hybrid DFT (HSE06) predicts that Ca₃Cu₂Zn₂P₄ (P3̄m1) has a calculated smallest direct gap of 1.110 eV.